At the r²SCAN level, NiAs-type palladium antimonide shows a calculated VBM–CBM gap of 0.00 eV. Experiment gives it a band gap of 0 eV (B8_1, a metal, no gap).
At the r²SCAN level, Zr3TaFe4 (No. 123) shows a plasma energy of 3.31 eV, a Fermi-surface rms average of vF of 3.67 ×10⁵ m/s, a resistivity–mean free path product (ρλ) of 17.4 ×10⁻¹⁶ Ω m², a minimum plasma frequency of 3.08 eV, a ħω_p (max) of 3.42 eV and a ρλ product along the best axis of 16.3 ×10⁻¹⁶ Ω m².
According to r²SCAN, Ca6Ag5Au (No. 65) has a spectral width of the hyperbolic regime of 0.00 eV and a ⟨ε2^inter⟩ (800–2500 nm) of 4.8.
According to HSE, Cs3TlCe2S6 (No. 12) has a calculated VBM–CBM gap of 1.33 eV.
According to r2SCAN+rVV10, Y5SiSe5 (No. 12) has a Re(ε) at 633 nm of 4.9 and an imaginary permittivity ε″ at 633 nm of 5.9.
At the r²SCAN level, Ba5Au (No. 123) shows a mass density of 4.59 g/cc.
According to r²SCAN, MnFe3S4 (No. 215) has a compression modulus of 37 GPa.
According to r2SCAN+rVV10, IrSe2Br12 (No. 12) has a Se–Br nearest-neighbor distance of 2.36 Å and an Ir–Br nearest-neighbor distance of 2.46 Å.